DFT results

Compound & Space group & Theory & Cohesive energy by AFQMC [eV per atom] & Share of the cohesive energy that comes from correlation [%] & lab value \\
\hline
Li$_{3}$As (lithium arsenide) & P6$_{3}$/mmc & AFQMC on cohesion (with the RPA's size correction) & 2.80 & 40 & - \\
RbCa(NH2)3 & C2/c & AFQMC on cohesion (with the RPA's size correction) & 3.42 & 36 & - \\
Sr$_{4}$As$_{2}$O & I4/mmm & AFQMC on cohesion (with the RPA's size correction) & 3.98 & 37 & - \\
Ca$_{5}$SiSb$_{2}$ & R-3m & AFQMC on cohesion (with the RPA's size correction) & 3.29 & 38 & - \\
CaBe$_{2}$(BO$_{3}$)$_{2}$ & P-1 & AFQMC on cohesion (with the RPA's size correction) & 6.36 & 25 & - \\
AgZnF5 & P-1 & AFQMC on cohesion (with the RPA's size correction) & 2.83 & 47 & - \\
SrGeO$_{4}$H$_{2}$ & I-42d & AFQMC on cohesion (with the RPA's size correction) & 4.68 & 37 & - \\
B3 beryllium telluride & - & AFQMC on cohesion (with the RPA's size correction) & 3.49 & 35 & cohesive energy 661 kJ/mol (heats of formation) \\
rubidium thallium oxide RbTlO$_{2}$ & R-3m & AFQMC on cohesion (with the RPA's size correction) & 3.32 & 63 & - \\
CaAgSeF & P4/nmm & AFQMC on cohesion (with the RPA's size correction) & 4.18 & 33 & - \\
lithium beryllium oxide Li$_{2}$BeO$_{2}$ & Ibam & AFQMC on cohesion (with the RPA's size correction) & 4.86 & 29 & - \\
thallium silver fluoride TlAgF$_{6}$ & P-1 & AFQMC on cohesion (with the RPA's size correction) & 2.68 & 55 & - \\